Computed values

Rb3As2 (C2/c), neutral Li interstitial, 30-atom cell | HSE06 | density of states within about 0.4 eV of the Fermi level: 0.647 states/eV per atom
Sc₄SnS₃ (Cmmm, No. 65) | PBEsol | density of states within about 0.4 eV of the Fermi level: 0.463 states/eV per atom